Calculated properties

Y3Al5O12 (Ia-3d), S migration by the vacancy mechanism, garnet, on O's site, paired with a vacancy of O, charge +2 by DFT-r2SCAN => migration barrier for 3D diffusion 2.23 eV, max. ETS over solute jumps 1.06 eV
β-Li3TaO4, migration of the Li vacancy, ion charge: 1, path: the easiest by r²SCAN on a learned potential's paths => migration energy 0.48 eV
diamond-cubic Si, diffusion of the N(Si)-V(Si) complex, neutral, unpaired electrons: 1 by DFT-r2SCAN (remark: The program warned of excitonic_instability at the lowest form or on the highest hop, so an electronic state may not be the lowest; this method missed its lab check) => activation energy for 3D migration 3.08 eV
4H-SiC, diffusion of the P(Si)-V(Si) complex, +1 charge state by DFT-r2SCAN (remark: The program warned of excitonic_instability at the lowest form or on the highest hop, so an electronic state may not be the lowest; At the highest saddle the closed shell isn't the lowest electronic state; If the spin changes on the way, to 2 unpaired electrons, the barrier in r2SCAN could be as low as 5.53 eV; If the spin changes on the way, to 2 unpaired electrons, the barrier in HSE06 could be as low as 6.24 eV; this method missed its lab check) => migration energy within the (0 0 1) plane 6.10 eV
diamond-cubic C, interstitial Ti diffusion, neutral by DFT-r2SCAN => migration barrier for 3D diffusion 1.57 eV
Eu4OBr6 (P63mc, hexagonal), migration of the Br vacancy, ion charge: -1, path: the easiest by r²SCAN+rVV10 on a learned potential's paths => migration energy 0.51 eV
ordered zinc-blende SiGe, interstitial Li diffusion, +1 charge state by DFT-HSE06 => activation energy for 3D migration 0.56 eV
rutile TiO2, diffusion of the Y(Ti)-V(Ti) complex, -5 charge state by DFT-HSE06 (remark: The guest and the vacancy have formal charges of one sign, so they may repel, and be kept together only by the definition) => migration barrier Em in the [0 0 1] direction 2.04 eV, max. ETS over solute jumps 1.59 eV
ZnSe, Cr migration by the interstitial mechanism, zinc-blende, charge +1, unpaired electrons: 5 by RPA+ on HSE06's orbitals (remark: this method missed its lab check) => activation energy for 3D migration 0.42 eV
GdFeO3-type SrRuO3, migration of the O vacancy, path: the easiest by r²SCAN on a learned potential's paths => migration energy 1.73 eV
AlAs (F-43m), Pd migration by the interstitial mechanism, zinc-blende, charge 0 by DFT-HSE06 (remark: The lowest form's or the saddle's largest moves, in the smaller cell and then in HSE06, add up to over 0.8 Å, so HSE06's value is less sure) => migration barrier for 3D diffusion 0.08 eV
θ-Al2O3, diffusion of the Ge(Al)-V(Al) complex, -2 charge state by DFT-r2SCAN (remark: this method missed its lab check) => activation energy for migration along [0 1 0] 3.01 eV
BiSbS3 (Pnma, orthorhombic), migration of the S vacancy, ion charge: -2, path: the easiest by r²SCAN+rVV10 on a learned potential's paths => migration energy 0.55 eV
β-Ga2O3, interstitial Ca diffusion, +2 charge state by DFT-r2SCAN (remark: this method missed its lab check) => activation energy for migration along [0 1 0] 0.65 eV
ZrO2, Ru migration by the interstitial mechanism, monoclinic, charge +4, unpaired electrons: 2 by RPA+ on r²SCAN's orbitals (remark: this method missed its lab check) => activation energy for migration along [1 0 1] 3.05 eV
Pd2Ag5Al (Pbam), Ag migration by the vacancy mechanism, path: the easiest by r²SCAN on a learned potential's paths => migration energy 0.33 eV